Calculated properties

r2SCAN gives rhombohedral Zr<sub>8</sub>C<sub>5</sub>N<sub>3</sub> [No. 166] a DOS at the Fermi level of 0.23 per eV per atom. r2SCAN+rVV10 predicts that orthorhombic Tl<sub>5</sub>GaS<sub>4</sub> [No. 59] has a Tl 6s orbital occupancy per atom of 1.7, an occupied Tl 6s band center relative to the valence band maximum of -4.49 eV, a Tl 6p orbital occupancy per atom of 1.1, a Ga 4s orbital occupancy per atom of 0.9, an occupied Ga 4s band center relative to the valence band maximum of -7.59 eV and a Ga 4p orbital occupancy per atom of 1.7. r2SCAN+U predicts that tetragonal molybdenum dioxide has an EFG tensor eigenvalue V<sub>zz</sub> for Mo of 10.7 ×10²¹ V/m², a η<sub>Q</sub>(Mo) of 0.96, a magnitude of C<sub>Q</sub>(Mo) of 5.69 MHz, a highest NQR transition frequency for Mo of 1.51 MHz, an EFG tensor eigenvalue V<sub>zz</sub> for O of 1.02 ×10²¹ V/m² and a η<sub>Q</sub>(O) of 0.49. r2SCAN gives AlGe [P-1] a L* (CIELAB colour) of 79, a CIE 1976 a* coordinate of 0.00, a CIELAB b* of -1 and a C*<sub>ab</sub> of 1. r2SCAN+rVV10 predicts that C10H16Br4Se [C2/c] has a cell volume per atom of 11.2 Å3/atom. r2SCAN gives monoclinic K<sub>3</sub>Os<sub>2</sub>P<sub>3</sub> [No. 11] a DOS at the Fermi level of 0.62 per eV per atom. r2SCAN gives Zr3Rh2Sn3 [P-62m] a bulk resistivity times mean free path along the axis where the product is largest of 25.0 ×10⁻¹⁶ Ω m². r2SCAN gives Ni6GaSi [P4/mmm] a Ni 3d partial density of states at the Fermi level per eV per Ni atom of 0.78, a Ga 4s partial density of states at the Fermi level per eV per Ga atom of 0.068, a Ga 4p partial density of states at the Fermi level per eV per Ga atom of 0.061 and a Si 3p partial density of states at the Fermi level per eV per Si atom of 0.089. r2SCAN gives orthorhombic KMnHfS<sub>3</sub> [No. 63] a Mn 3d partial density of states at the Fermi level per eV per Mn atom of 0.37, a Hf 5d partial density of states at the Fermi level per eV per Hf atom of 0.64 and a S 3p partial density of states at the Fermi level per eV per S atom of 0.047. r2SCAN gives tetragonal LaNiPdP<sub>2</sub> [No. 129] an imaginary dielectric function ε<sub>2</sub> (interband only) at 3 eV of 12 and an imaginary dielectric function ε<sub>2</sub> (interband only) at 5 eV of 9.5. r2SCAN+rVV10 gives triclinic C<sub>16</sub>H<sub>12</sub>BrMnN<sub>2</sub>O<sub>3</sub>S [No. 2] an energy spacing of the two uppermost valence bands of 0.05 eV. r2SCAN+rVV10 predicts that Cs2Sc2ZrS6 [C2/m] has a band gap pressure coefficient of -49.2 meV/GPa, a calculated bandgap volume deformation potential α<sub>V</sub> of 2.16 eV, a calculated hydrostatic deformation potential of the lowest direct gap (dE/d ln V) of 0.46 eV and a K of 43.9 GPa. r2SCAN gives YZr7 [Fm-3m] a DOS at the Fermi level of 1.49 per eV per atom. r2SCAN gives tetragonal LaRh<sub>2</sub>Si<sub>2</sub> [No. 129] a shear elastic modulus of 56.8 GPa, a Young modulus of 151 GPa, a lateral contraction ratio ν of 0.33, a theoretical density of 7.59 g/cm3, a K of 151 GPa and a universal anisotropy index A^U of 0.13. r2SCAN gives rhombohedral gold [No. 166] a single-crystal elastic constant C11 of 190 GPa, a single-crystal elastic constant C12 of 146 GPa, a single-crystal elastic constant C13 of 127 GPa, a single-crystal elastic constant C33 of 195 GPa, a single-crystal elastic constant C44 of 17.7 GPa and a single-crystal elastic constant C14 of 2.2 GPa. r2SCAN predicts that orthorhombic LaBN [No. 63] has a La 5d partial density of states at the Fermi level per eV per La atom of 0.32, a La 4f partial density of states at the Fermi level per eV per La atom of 0.080, a B 2p partial density of states at the Fermi level per eV per B atom of 0.23 and a N 2p partial density of states at the Fermi level per eV per N atom of 0.14. r2SCAN predicts that tetragonal MoNi<sub>6</sub>Pd [No. 123] has a maximum spin moment within an atomic sphere of 0.66 μ_B. r2SCAN shifted to the HSE06 gap gives orthorhombic Sr<sub>2</sub>Y<sub>2</sub>Cu<sub>2</sub>O<sub>7</sub> [No. 46] a direct absorption edge (α = 1 μm⁻¹) of 3.41 eV, a calculated offset of the absorption onset above the band gap of 0.53 eV, a direct absorption edge (α = 10 μm⁻¹) of 3.53 eV, an absorption coefficient at 589 nm from direct transitions of 0.00 per μm and an ideal solar conversion efficiency of a 0.5 micron thick PV cell without phonon-assisted absorption of 1.3 %. r2SCAN gives tetragonal CaCo<sub>4</sub>Sn<sub>2</sub>Ge<sub>4</sub> [No. 121] a cell volume per atom of 16.3 Å3/atom. r2SCAN predicts that tetragonal CaCuP [No. 109] has a ⟨q<sub>Bader</sub>⟩(Ca) of 1.43 e, a ⟨q<sub>Bader</sub>⟩(Cu) of -0.12 e and a ⟨q<sub>Bader</sub>⟩(P) of -1.31 e. r2SCAN gives monoclinic Ti<sub>5</sub>O [No. 15] a L* (CIELAB colour) of 80, a CIE 1976 a* coordinate of -1, a CIELAB b* of 2 and a C*<sub>ab</sub> of 2. r2SCAN predicts that tetragonal Ba<sub>2</sub>Zn<sub>4</sub>Al<sub>3</sub>Sn [No. 115] has a Ba 5p orbital occupancy per atom of 6.0, an occupied Ba 5p band center relative to the Fermi level of -13.34 eV, a Zn 3d orbital occupancy per atom of 10, an occupied Zn 3d band center relative to the Fermi level of -7.36 eV, an Al 3p orbital occupancy per atom of 3.0 and an occupied Al 3p band center relative to the Fermi level of -2.15 eV. r2SCAN gives tetragonal Pd<sub>12</sub>Cu<sub>3</sub>Ga [No. 123] a mean atoms-in-molecules (AIM) basin volume for Pd of 15.2 Å3, a mean atoms-in-molecules (AIM) basin volume for Cu of 11.2 Å3 and a mean atoms-in-molecules (AIM) basin volume for Ga of 11.7 Å3. r2SCAN gives orthorhombic TaRu<sub>2</sub> [No. 65] a DOS at the Fermi level of 0.95 per eV per atom.